Ba2Bi2O2Te3 (C2/m), (010) surface, 6.5 Å film / LDA (remark: doubtful: it includes the strain energy of another functional's geometry) / E_surf: 0.77 J/m^2
YLu3Zn4P4O4 (Pm) / PBEsol / electron band mass: 0.35 m_0
Zr5GaSn3 (P6_3/mcm) / HSEsol / electronic DOS in a window of about ±0.4 eV centered on the Fermi energy: 0.489 states/eV per atom
Mg2Ag3In (P-3m1), (10-10) surface plane, 4.1 Å thick film / r2SCAN / E_surf: 0.95 J/m^2